| Crystal | Space group | System | Theory | Remark | Result |
|---|---|---|---|---|---|
| Pd5Zn | P-62m | neutral Pd vacancy (next to 9 Pd and 3 Zn), 36-atom cell, Pd-rich | DFT (PBEsol) | - | E_form 1.13 eV |
| C15 TiCo2 | Fd-3m | Ir substituting for Co, 1 in 16 | SevenNet-0 (machine-learned potential) | - | ΔE_sub -0.48 eV |
| HfSnGeSiO8 | #44 | - | HSE06@PBE | - | calculated band gap Eg 4.13 eV |
| Mg2Cd2Se3Te | #8 | neutral V_Cd center (next to 2 Se and 2 Te), supercell size: 32 atoms, reference: pure elements | r2SCAN meta-GGA | - | E_form 3.00 eV |
| Ca3In3Sn2 | Cmcm | (001) surface, 16.3 Å film | PET-OMat-S (machine-learned potential) | - | E_surf 0.49 J m-2 |
| MgPtP | #26 | B_P center (site 1 of 2), substituted fraction x = 1/8 | HISS | - | electronic DOS in a window of about ±0.4 eV centered on the Fermi energy 0.156 states/eV per atom |
| Hf2VS4Te2 | - | Cl_S center (next to 1 Hf and 2 V) in a sheet, substituted fraction x = 1/12 | r2SCAN meta-GGA | - | electronic DOS in a window of about ±0.4 eV centered on the Fermi energy 0.255 states/eV per atom; degree of spin polarisation around EF 62.76 %; largest atomic spin magnetic moment 1.701 μ_B |
| Eu2PBr | #166 | - | PBEsol+SOC | - | electronic DOS in a window of about ±0.4 eV centered on the Fermi energy 2.554 states/eV per atom; largest atomic spin magnetic moment 6.514 μ_B; largest orbital moment magnitude on any atom 0.343 μ_B |
| Co8Pt3 | C2/m | (100) surface, 11.7 Å film | vdW-DF2 | - | net magnetic moment μ 1.36 μ_B/atom |
| FeIr2Ni | #119 | - | DFT (PBEsol) | - | unit cell dimension a 3.639 Å; unit cell dimension c 7.511 Å; ρ 16.66 g/cm³; average nearest-neighbor distance ⟨dNN⟩ 2.573 Å; separation of the closest pair of atoms 2.573 Å |
| ZrIr2Zn | #225 | (110) surface plane, t_film = 4.4 Å | r2SCAN meta-GGA | - | average nearest-neighbor distance ⟨dNN⟩ 2.598 Å; extent of the slab's atomic coordinates along the surface normal 2.452 Å; separation of the closest pair of atoms 2.585 Å |
| V5P3N | #193 | - | HSE06 hybrid DFT | - | electronic DOS in a window of about ±0.4 eV centered on the Fermi energy 0.581 states/eV per atom |
| Mg2Cd2SeTe3 | #38 | - | HSE06 hybrid DFT | - | enthalpy of formation -0.86 eV/atom |
| NiSi | #59 | (100) surface plane, t_film = 8.8 Å | DFT-LDA | doubtful: it includes the strain energy of another functional's geometry | E_surf 1.89 J m-2 |
| Ti3NbN | R-3m | - | r2SCAN meta-GGA | - | electronic DOS in a window of about ±0.4 eV centered on the Fermi energy 0.614 states/eV per atom |
| BaCo2P4 | #139 | Fe_Co center, substituted fraction x = 1/8 | MACE-MPA-0 (machine-learned potential) | - | ΔE_sub -0.04 eV |